First-principles data

1. an isolated pair of neutral In and Cs atoms, lowest electronic state found: scalar-relativistic r²SCAN energy of the next electron configuration found above the lowest at 0.35 Å separation 0.77 eV, energy of the next electron configuration found above the lowest at 0.45 Å separation 1 eV, energy of the next electron configuration found above the lowest at 0.6 Å separation 0.31 eV, energy of the next electron configuration found above the lowest at 0.7 Å separation 0.02 eV, energy of the next electron configuration found above the lowest at 0.8 Å separation 0.04 eV, energy of the next electron configuration found above the lowest at 0.9 Å separation 0.03 eV
2. O3≡Ge• dangling bond near the GeO₂/Ge(001) interface, z = 3.6 Å into amorphous GeO₂, with z = 0 at interface 2: r2SCAN meta-GGA (remark: one site in one model; one charge is only metastable; not converged with the cell's size; the same calculation in HSE06 missed its lab check) energy of the +1/0 charge transition level above the valence-band maximum of germanium -0.16 eV
3. hydroxylated m-HfO₂(1̄11) with terminal and bridging OH coverages of 2.3 and 2.3 nm⁻², C atom (bonded to H, N and C; one of 2 alike) of intact adsorbed pyridine, θ = 0.76 nm⁻²: r²SCAN ΔSCF on r²SCAN+rVV10 geometries (remark: its lab check passed, but had no case like this) C 1s core-level binding energy (CLBE, from the surface's pre-adsorption vacuum level, aligned to one measured peak) 291.36 eV
4. ScAl₃ (space group Pm3̄m, No. 221), vacancy-mediated migration of tungsten, replacing aluminum, with an aluminum-site vacancy as its partner: optB86b-vdW on r²SCAN geometries (remark: the same calculation in r2SCAN missed its lab check) activation energy of diffusion at a fixed vacancy concentration 2.02 eV